{"compound": "amorphous In-Ga-Zn-O (In:Ga:Zn = 5:1:6)", "system": "O atom (bonded to 2 In and 2 Zn at 2.07 to 2.24 Å), quenched structure 4, no defects", "method": "r2SCAN meta-GGA", "remark": "such values missed their lab check; a learned potential made the glass", "¹⁷O quadrupolar coupling constant C_Q [MHz]": -3.83, "electric field gradient asymmetry parameter": 0.68}
{"compound": "aqueous conversion of [Y(HO2)3(H2O)3] (roughly capped square antiprismatic, singlet, ligand bound by 3 O and 3 OH, protonated at coordinated O ×3) to [Y(HO2)3(H2O)2] (dodecahedral, singlet, ligand bound by 3 O and 3 OH, protonated at coordinated O ×3)", "system": "balanced by liquid water; ligand, in any protonation state: peroxide", "method": "PBE0-D3(BJ)/SMD//B3LYP-D4 with no outer waters", "remark": "not checked against measurements", "standard-state Gibbs free energy change (25 °C) [kJ/mol]": 2.2}
{"compound": "Si(100)-(2×1):H with one H on each dimer atom", "system": "etch step (*Si)2SiF2 + H2O2(g) → (*Si)SiF2(OH) + *Si(OH) (H2O2 breaking the Si-Si back bond; once the site has reacted with 1 HF), 1.18 nm² slab cell", "method": "rev-vdW-DF2//r²SCAN+rVV10", "remark": "not checked against measurements", "reaction energy ΔE_r from the isolated reactants to the product [eV]": -4.52, "product energy relative to the isolated reactants, at the most favourable site found [eV]": -4.73}
{"compound": "Rh(PF3)2* → Rh(PF3)* + PF3* on Si-terminated RhSi(011) (MnP-type, b < a < c)", "method": "r²SCAN+rVV10//rev-vdW-DF2", "remark": "this method puts whole depositions too far uphill", "energy of reaction with all species adsorbed separately [eV]": 0.71}